DFT results

formula & case & method & remark & single-atom adsorption strength relative to the gas-phase atom (higher = more strongly bound) [eV] \\
\hline
single Re adatom on the Ta(110) surface & non-reacted adsorption configuration & r2SCAN+rVV10 & this method missed its lab check & 7.00 \\